Computed values

[HSE06-D3(BJ)//r²SCAN+rVV10 with a ωB97M-V cluster correction] (111)-oriented silicon in which every top surface atom carries one H atom, etch step (*Si)GeH2F + H(g) → *Si• + GeH3F(g) (H• breaking the last Ge-Si back bond, from the Ge side), 1.15 nm² surface cell (remark: not checked against measurements): adsorption energy before reaction (negative if bound) = 0.02 eV, reaction energy (from the separated reactants to the separated products) = -0.74 eV, reaction energy (from the separated reactants to the adsorbed products, before desorption) = -1.02 eV, desorption energy of the gaseous product = 0.28 eV
[HSE06-D3(BJ)//r²SCAN+rVV10] α-cristobalite SiO2(101) with 4.9 Si-H per nm², etch step (*O)3SiH + HF(g) → (*O)2SiHF + *OH (HF breaking the Si-O back bond), 1.63 nm² cell (remark: not checked against measurements): adsorption energy before reaction (negative if bound) = -0.26 eV, reaction energy (from the separated reactants to the product) = 0.14 eV, reaction energy (from the separated reactants to the product, at the best site found) = -0.28 eV